Computed values

formula	space group	case	method	result
CdI2-type S2Si	-	-1% strain applied along the [11-20] axis	HSE06+D3	computed minimum vertical band gap 2.925 eV; total energy per atom referenced to zero strain 1.231 meV/atom; uniaxial stress σ (positive in tension) -2.145 GPa
Cd2MgS2Se	Imm2, orthorhombic	-	MN12-SX	computed minimum vertical band gap 2.318 eV
Pb3SSnTe3	R3m, rhombohedral	-	HSE06 hybrid DFT	computed minimum vertical band gap 0.879 eV
MgZn2In2O6	R3m	-1% biaxial strain in the (11-20) plane	HSE06 hybrid DFT	computed minimum vertical band gap 2.728 eV
ilmenite-type O3SiZn	R-3, rhombohedral	-	HSE06 hybrid DFT	computed minimum vertical band gap 6.153 eV
CdCu2S2SnTe2	Fmm2, orthorhombic	at 2 GPa	HSE06 hybrid DFT	computed minimum vertical band gap 0.683 eV
AlBNP	Pmc2_1, orthorhombic	-	WC	computed minimum vertical band gap 1.030 eV
CsKNa2Se2	P4mm, tetragonal	-	DFT (PBEsol)	computed minimum vertical band gap 2.025 eV